Simulation summary

According to r2SCAN+rVV10, the band of the O-H stretch of weakly hydrogen-bonded OH bonded to Si (one mode per cell) at the reacting site after the step O-H* + GaMe3 → O-GaMe2* + CH4 on α-cristobalite SiO2(101) with 4.9 single silanols per nm² (1.6 nm² cell) (remark: not checked against measurements; the product may have lower forms) has an I_IR per cell (E ⊥ surface) of 11 km/mol.
According to HSE06, O_S in free-standing monolayer 2H-MoS2 (remark: not checked against measurements) has a ΔH_f of the neutral defect from O2 gas and α-S of -1.01 eV.
According to optB88-vdW//rev-vdW-DF2, an adlayer of CH3 on Mo(110) (1.12 nm² cell) (remark: a forced packing, past saturation) has an E_ads per adsorbate at 11.6 nm⁻² (average, negative = bound) of -1.69 eV.
At the PBEsol level, wurtzite GaN with Be on 25% of the cation sites and Hf on 25% of the cation sites (stress-free, one quasi-random Ga24Be12Hf12N48 cell) (remark: not checked against measurements) shows an electromechanical coupling coefficient k_t² of 6.5 %.
At the LC-ωPBE-D3(BJ)/SMD//B3LYP-D4 with no outer waters and a literature proton hydration energy level, the acid ionization C2H4N3⁺(aq) ⇌ H⁺(aq) + C2H3N3(aq) (ligand, in any protonation state: 1,2,3-triazole) (remark: the same calculation in ωB97M-V/SMD missed its lab check; the method's mean absolute error on like measurements is 3.8 log units) shows an ionisation constant pKa at 25 °C of 0.8.
At the DD-PBE0 on HSE06 geometries level, Ge on Si's site in beta-Si3N4 (P63/m) (charge -1, spin 1/2, about Cs symmetry, nucleus: Si with 4 N at 1.70 to 1.75 Å, 3.15 Å from the atom with the most spin) (remark: this charge is never the stable one) shows a Voronoi atomic spin population ρ of 0.008 electrons.
According to transition-state theory on ωB97M-V//r2SCAN+rVV10, HfCl4 adsorbed on a full inhibitor layer of acetylacetone (enol) (bound by Hacac + OH* → C5H7O2* + H2O; 3.0 per nm²), less one molecule per cell, on hydroxylated m-ZrO2(-111) with 4.5 bridging OH/nm² (cell footprint 1.33 nm²) (remark: not checked against measurements; the reference layer relaxed to a lower form; with estimated vibrations) has an Arrhenius activation energy for molecular desorption (250 °C) of 2.17 eV, a lg(k_des/s⁻¹), molecular desorption, T = 150 °C of -8.6, a lg(k_des/s⁻¹), molecular desorption, T = 250 °C of -3.7 and a lg(k_des/s⁻¹), molecular desorption, T = 350 °C of -0.3.
According to rev-vdW-DF2, gaseous Li8(OtBu)8 (from the crystal with space group I-4, 1 formula unit per primitive cell) has a total dipole moment of 0.01 D, a lowest normal-mode frequency (harmonic) of 24 cm-1, an average lithium–oxygen bond length of 1.921 Å and a mean bridged Li-Li distance of 2.465 Å.
According to r2SCAN, cleavage along a (111) plane doped with Zr at Cu sites in Cu (Fm-3m) (4.52 Zr atoms/nm² (1 per 4 primitive surface cells), charge-neutral supercell, cleaved between atomic layers 2.06 Å apart, Zr on the relaxed cleavage surface) has a workfunction (of the face with Zr) of 3.03 eV.
At the rev-vdW-DF2 level, one W atom on free-standing monolayer 1H-TaS2 with O in place of one S of the upper face (where it lands from above) shows a Hirshfeld spin moment of W of 0.00 Bohr magnetons, a total spin magnetic moment of 0 Bohr magnetons and a minimum W–Ta separation of 2.48 Å.
According to PBEsol, Sn at the coincidence interface of Cu(111) with C-terminated 3C-SiC(-1-1-1) (one solute atom per 0.72 nm², matched at 13:9 surface cells, rotated by 13.9°, SiC strained by -1.4% and -1.4%) (remark: the same calculation in r2SCAN missed its lab check; an idealized interface, with no sites tried inside the SiC; includes a transfer of charge that parted faces wouldn't have) has a ΔW_sep per solute atom (Rice-Wang), solute on the SiC fracture surface, negative for embrittlement of -2.40 eV.
According to PBE0-D3(BJ) on r2SCAN+rVV10 geometries, the reaction B-N + NH3 → B-NH2 + H-N of one molecule with one B-N bond in amorphous sp²-bonded BN (lowest found in a search over such bonds) (remark: barely checked against measurements; the glass is a bond-switching model; probably about 0.2 eV too low, to judge by coupled cluster on molecules) has an energy of the transition state with respect to the separated reactants (free molecule and glass) of -1.14 eV.
According to B3LYP-D4/C-PCM with no outer waters, [Cu(C2H4NO2)2(H2O)]⁰(aq) (square pyramidal, doublet, ligand bound by 2 amine N and 2 carboxyl O; ligand, in any protonation state: glycinate) has a largest harmonic wavenumber of 3844 cm-1.
At the r2SCAN + transition-state theory with a kT/h prefactor level, non-defect O atom near the interface of a-InGa3Zn2O8 with an a-HfO2 overlayer (2.5 Å into the amorphous InGa3Zn2O8 from interface 1, total charge +1, reaction: O-H → H on another O, sought towards the channel's middle) (remark: one path at one site in one model; not checked against measurements) shows a base-10 logarithm of the zero-point-corrected forward rate in s⁻¹ at 125 °C of 10.2, a base-10 logarithm of the zero-point-corrected forward rate in s⁻¹ at 400 °C of 11.5, a log10 k_r (s⁻¹, ZPE-corrected, T = 125 °C) of -3.0 and a log10 k_r (s⁻¹, ZPE-corrected, T = 400 °C) of 3.7.
At the PBE0-D3(BJ)//ωB97X-D3(BJ) level, the dissociation of gaseous TaCl4(OCH2CF3) into TaCl4 and OCH2CF3 (remark: not checked against measurements) shows a bond dissociation energy (BDE) at 0 K of 3.89 eV.
According to RPBE, an As dangling bond with mixed Al/Ga/In back bonds (one of each) near the As-terminated In0.5Ga0.5As(001)/Al2O3 interface (1.0 Å into the In0.5Ga0.5As from interface 2, the lower As-terminated (001) face of In0.5Ga0.5As against Al2O3, total charge 0, reaction: As-H + HF → As-F + H2) (remark: one path at one site in one model; an end point may not be fully relaxed; the path dips below its start; not checked against measurements) has an energy change of the reaction (products minus reactants) of 0.71 eV.